{"compound": "CF2C(O)O(a) → CFC(O)O(a) + F(a) on the Cu(111) facet", "method": "optB88-vdW//rev-vdW-DF2", "remark": "not checked against measurements", "reaction energy at infinite separation of the adsorbed species [eV]": 0.10}